Simulation summary

Crystal	System	Functional	Remark	U_eff = E(q+1) + E(q−1) − 2E(q) at q = 0 [eV]
indium on the silicon site near the interface of a-SiO2 on a-InGaZnO4	at a depth of 5.5 Å in amorphous SiO2 from interface 1, 4-fold coordinated by O	HSE	one site in one model; involves a charge at which the stack's own anions bond to each other; this method missed its lab check	0.22